Calculated properties

Formula & Symmetry & Case & Functional & Remark & Result \\
\hline
Y$_3$PtIn$_5$ (10-10) & P-62m, no. 189 & 6.4 Å thick film & DFT-LDA & - & computed electronic band gap 0.00 eV \\
Nb4AuZnC2 & P-6m2 & neutral Nb-on-Au antisite, 32-atom cell, from the pure elements & PET-OMAD-S (machine-learned potential) & - & defect formation energy 0.56 eV \\
Co$_4$Pt$_2$Cu (11-20) & R-3m, no. 166 & 3.9 Å thick film & optB88-vdW & - & density of electronic states g(E) within roughly 0.2 eV on either side of the Fermi level 1.297 states/eV per atom; spin polarization near E$_F$ -67.48 %; highest spin moment of any atom 1.944 Bohr magnetons \\
Mo5Sb4 & I4/m & Pb substituting for Sb, 1 in 12 & r²SCAN+rVV10+SOC & - & density of electronic states g(E) within roughly 0.4 eV on either side of the Fermi level 0.571 states/eV per atom \\
ordered Hf$_{0.8}$Zr$_{0.2}$S$_{1.6}$Te$_{0.4}$ & C2/m, no. 12 & - & DFT (r2SCAN) & doubtful: it includes the strain energy of another functional's geometry & formation enthalpy -1.64 eV per atom \\
Ba$_2$Au$_4$AlGe$_3$ & P-4m2, no. 115 & - & DFT (r2SCAN) & - & density of electronic states g(E) within roughly 0.4 eV on either side of the Fermi level 0.418 states/eV per atom \\
CuNi$_3$Sn$_2$Sb & Cm, no. 8 & neutral antisite nickel on the tin sublattice (Ni$_{Sn}$) (6-fold site), supercell of 35 atoms & vdW-DF2 & - & density of electronic states g(E) within roughly 0.4 eV on either side of the Fermi level 0.575 states/eV per atom \\
ordered In$_{0.5}$Al$_{0.5}$Te & R3m, no. 160 & - & DFT (PBEsol) & - & lowest ω$_{opt}$(Γ) (< 0 if imaginary) 62.85 cm^-1 \\
two-layer pseudowollastonite (CaSiO3) & C2/c & Pt substituting for Si (site 1 of 2), 1 in 6 & v2-sregTM & - & total spin magnetic moment of the cell 2.012 Bohr magnetons; highest spin moment of any atom 0.882 Bohr magnetons \\
Sc$_4$SeS$_2$ & R-3m, no. 166 & neutral vacant scandium site (Va$_{Sc}$) (3-fold site), supercell of 28 atoms & HSE12s & - & density of electronic states g(E) within roughly 0.4 eV on either side of the Fermi level 0.484 states/eV per atom \\
TaSn$_4$Se$_{10}$ & P-3m1, no. 164 & chlorine replacing selenium (Cl$_{Se}$) (site 2 of 5), 1 of 30 replaced & r²SCAN+rVV10 & - & energy of substitution -0.66 eV \\
K$_2$IrO$_4$ (001) & C2/m, no. 12 & 11.6 Å thick film & BEEF-vdW & doubtful: it includes the strain energy of another functional's geometry & γ$_{surf}$ 0.45 J/m² \\
La$_2$TeH$_4$ & R-3m, no. 166 & phosphorus replacing tellurium (P$_{Te}$), 14.3% P doping & DFT (r2SCAN) & - & total spin magnetic moment of the cell 1 Bohr magnetons \\
Ir$_4$Ni (10-11) & R-3m, no. 166 & 7.0 Å thick film & hybrid DFT (HSE06) & - & work function 5.15 eV \\
magnesium germanium phosphide & I-42d, no. 122 & cadmium replacing germanium (Cd$_{Ge}$), 1 of 8 replaced & DFT-LDA & doubtful: it includes the strain energy of another functional's geometry & energy of substitution 2.02 eV \\
Rb$_2$KMnF$_6$ & I4/m, no. 87 & - & PBEsol+DMFT & - & largest paramagnetic-state d-shell local moment at long times 3.914 Bohr magnetons; maximum equal-time d-shell moment 3.963 Bohr magnetons \\
SrSc$_2$Te$_4$ & P2$_1$/m, no. 11 & chlorine replacing tellurium (Cl$_{Te}$) (next to 3 Sc), 1 of 16 replaced & DFT (PBEsol) & doubtful & total spin magnetic moment of the cell 0.089 Bohr magnetons; highest spin moment of any atom 0.020 Bohr magnetons \\
aluminum diboride (11-20) & P6/mmm, no. 191 & 9.0 Å thick film & DFT (PBEsol) & - & density of electronic states g(E) within roughly 0.2 eV on either side of the Fermi level 0.208 states/eV per atom \\
Mg$_8$ScPt$_6$ & R-3, no. 148 & - & DFT (PBEsol) & without LO-TO splitting & highest phonon wavenumber at q = 0 (without LO–TO splitting) 317 cm^-1 \\
RuCo$_4$Ni (110) & Amm2, no. 38 & 4.3 Å thick film & WC & doubtful: it includes the strain energy of another functional's geometry & γ$_{surf}$ 3.31 J/m² \\
FeAsO4 & Pmn21 & (100) surface, 11.6 Å film & TASK & not the ground state & highest spin moment of any atom 4.277 Bohr magnetons \\
In4Ga3PAs6 & P1 & neutral In vacancy (site 1 of 4), 28-atom cell & WC & - & computed occupied-unoccupied gap 0.000 eV \\
ScNi$_4$Pt & Cmmm, no. 65 & - & DFT (PBEsol) & - & density of electronic states g(E) within roughly 0.4 eV on either side of the Fermi level 1.102 states/eV per atom \\
CoRhNi$_4$Si$_6$ & I4/mmm, no. 139 & - & DFT (PBEsol) & doubtful: the cell and its end members may not have kept one structure & ΔH$_{mix}$ relative to CoNi$_2$Si$_3$ (P4/mmm) and RhNi$_2$Si$_3$ (P4/mmm) 17.21 meV per atom \\